First-principles data

With SOGGA, we obtain for trigonal calcium nitride (space group No. 164) a volume per atom of 16.8 Å^3/atom.